Calculated properties

Pca2₁ HfO2 with 6.25% Mg on cation sites, compensated by vacancies on 3.12% of O sites, unstressed, disorder represented by a single Hf30Mg2O62 quasirandom cell | HSE (remark: not checked against measurements) | mean optical permittivity 4.29
the aqueous cleavage of the Si-H bond of Si(OH)2F-H by F⁻, 3 further explicit waters, etchant at 1 mol/L, associative path | ωB97M-V/C-PCM//B3LYP-D4 (remark: this method missed its lab check) | Gibbs energy barrier at 25 °C (largest rise from the reactants or any minimum reached first) 75.9 kJ/mol | log10 of the Eyring rate per bond in s⁻¹ (25 °C, 1 mol/L of etchant) -0.5
isolated Mo atom on defective free-standing ML 1T-HfS2 (one V_S, upper S sublayer) | RPBE on r²SCAN+rVV10 geometries (remark: not checked against measurements; assumes that the spin changes freely) | barrier to pass through the sheet from where it lands (from above) 2.28 eV | barrier to pass through the sheet from where it lands (from below) 2.50 eV
a-InGaZnO (In:Ga:Zn = 10:1:1), O atom (neighbours In at 2.08 Å (which has 5 O), In at 2.11 Å (6 O), In at 2.16 Å (6 O)), quenched structure 2, no defects, broadening of 1 eV, energy axis shifted so the ZnO peak matches experiment | r²SCAN with a full core hole (remark: such values missed their lab check; a learned potential made the glass) | onset of the O K-edge absorption (where the cross-section reaches 0.25 Mb) 531.03 eV | centroid of the O K-edge absorption (over 528 to 548 eV) 538.24 eV | peak energy of the O K-edge absorption (1st of 2 peaks) 533.2 eV | peak energy of the O K-edge absorption (2nd of 2 peaks) 537.5 eV
O at an interstitial site in amorphous In-Zn oxide (In:Zn = 1:1 at. ratio), charge -2, as an oxide ion, with O bonded to Zn at 1.95 Å, Zn at 2.01 Å, Zn at 2.05 Å, In at 2.11 Å | r²SCAN (remark: a learned potential made the glass) | highest harmonic wavenumber of the defect's atoms, with the host held 553 cm-1 | Bader charge of that O -1.28 e
p-OSG (SiCOH) with 2 CH3 per 3 Si (cell composition Si27C18O45H54), one NH3 molecule, bottleneck of one cell, d(center–nearest atom) = 1.75 Å in the unperturbed host, guest–host d_min = 2.25 Å for H···H | transition-state theory on r²SCAN+rVV10 (remark: not checked against measurements; the glass is a bond-switching model; one of the path's saddles is unconfirmed, so the barrier may be too low; uncertain by an order of magnitude or more; a real film may be far more permeable) | log10 of the permeability in mol/(m s Pa) (that cell's, dilute gas, 25 °C) -11.8 | log10 of the permeability in mol/(m s Pa) (that cell's, dilute gas, 200 °C) -12.3 | log10 of the permeability in mol/(m s Pa) (that cell's, dilute gas, 400 °C) -12.5
BN [F-43m], Ta on B's site, charge +2, no free-carrier scattering, 1e20 defects/cm³ | r²SCAN + T-matrix and Boltzmann transport (remark: this method missed its lab check on dopants that give free carriers; the defect's scattering is probably a little low) | lattice thermal conductivity at 300 K (free paths limited by boundaries to 20 nm) 53.5 W/(m K) | lattice thermal conductivity at 300 K (free paths limited by boundaries to 100 nm) 122 W/(m K) | lattice thermal conductivity at 300 K (free paths limited by boundaries to 1000 nm) 187 W/(m K)
bare AlN(10-10), C atom (in CH3; bonded to 3 H, and to Al of the surface) of reacted AlMe2Cl (split into CH3AlCl (on Al and N) and CH3 (on Al)), coverage 1.08 per nm² | r²SCAN+rVV10 (remark: other products may be lower) | shortest bond length C-H 1.09 Å | longest bond length C-H 1.10 Å | bond length C-Al (to the surface) 1.97 Å | height above the adsorbate-free surface's top heavy atom 2.0 Å
clean Ru(0001) surface, reaction Ru(dmbd)(CO)3 → Ru(dmbd)(CO)3* (between the inhibitors; Ru(dmbd)(CO)3 = tricarbonyl(2,3-dimethylbutadiene)ruthenium) at a full inhibitor layer of acetylacetone (enol) (bound by Hacac → C5H7O2* + ½ H2; 2.5 per nm²), less one molecule per cell,, surface cell area 1.57 nm², p = 10 Pa | transition-state theory on rev-vdW-DF2//r²SCAN+rVV10 (remark: not checked against measurements; from a constrained structure, not a true saddle; other bonds change too; the top may be a constrained point on the way into the layer; with estimated vibrations) | log10 of the net rate per site in s⁻¹, ignoring competing reactions (150 °C) -0.8 | log10 of the net rate per site in s⁻¹, ignoring competing reactions (250 °C) -1.1 | log10 of the net rate per site in s⁻¹, ignoring competing reactions (350 °C) -1.3
gas-phase reaction O2 → 2 O | RPBE//PBE0-D3(BJ) (remark: not checked against measurements) | reaction enthalpy at 298 K 549.2 kJ/mol
gas-phase reaction B(iBu)3 → BH(iBu)2 + Me2C=CH2 | transition-state theory on ωB97M-V (remark: not checked against measurements; the saddle lies below the separated products) | log10 of the high-pressure rate constant in s⁻¹ (200 °C) -0.1 | log10 of the high-pressure rate constant in s⁻¹ (300 °C) 2.2 | log10 of the high-pressure rate constant in s⁻¹ (400 °C) 3.9
YSi (yttrium monosilicide) [Cmcm, no. 63], Si self-interstitial (Si_i), most favourable hollow-site position identified, excluding dumbbell configurations | r²SCAN | relaxation volume (96-site supercell) 20.1 Å³ | Bader charge of the interstitial Si atom -1.13 e